When the (110) surface of Mn2FeAl3 (P4/mmm) (4.0 Å thin film) is calculated with HSE06 (remark: doubtful: it includes the strain energy of another functional's geometry), the surface formation energy is 1.05 J/m2.
When HfZrMoIr (F-43m) is calculated with TASK, the average DOS within approximately ±0.2 eV of the Fermi level is 0.770 states/eV per atom and the Fermi velocity averaged over the Fermi surface is 4.282 10⁵ m/s.
We ran LDA on LiTlZnSe2 (P3m1) (remark: doubtful: it includes the strain energy of another functional's geometry) and found that its heat of formation is -0.69 eV atom⁻¹.
We ran LDA on the (11-20) surface of ordered In0.5GaAl0.5O3 (R-3) (7.8 Å thin film) and found that its ionization potential (IP) is 7.61 eV.
We ran PET-OMAD-S (machine-learned potential) on HfZrNb2Si2 (I4mm) and found that its softest optical mode frequency at q = 0 (negative if unstable) is 110.1 cm^-1.
We ran HSE12 on the (110) surface of RuRh4Al5 (P4/mmm) (4.2 Å thin film) and found that its average DOS within approximately ±0.2 eV of the Fermi level is 0.330 states/eV per atom.
When a neutral Pd vacancy (next to 3 Si) in Sr3Pd3Si (P-1) (28-atom cell, from the pure elements) is calculated with AM05 (remark: doubtful: it includes the strain energy of another functional's geometry), the energy of formation is 2.12 eV.
We ran PBEsol on La2CoAg (P2_1/m) and found that its softest optical mode frequency at q = 0 (negative if unstable) is 48.14 cm^-1.
We ran r²SCAN on ordered Cs0.8K0.2Au (P4/mmm) and found that its direction-averaged hole mass mh (harmonic mean) is 0.211 m₀.
We ran vdW-DF-cx on the (110) surface of Ni3Cu (P4/mmm) (8.7 Å film) and found that its average DOS within approximately ±0.2 eV of the Fermi level is 1.563 states/eV per atom, its spin polarisation in the vicinity of the Fermi level is -75.68 % and its largest single-site spin moment (m_max) is 0.715 μ_B.
We ran SevenNet-l3i5 (machine-learned potential) on the neutral point defect V_Ge in PbGe2Br6 (R-3m) (relative to the pure elements, supercell of 36 atoms) (remark: doubtful: it includes the strain energy of another functional's geometry) and found that its energy of formation is 1.63 eV.
When the (100) surface of HfO2 (Pmn2_1) (5.1 Å thin film) is calculated with HSE06, the surface formation energy is 2.01 J/m2.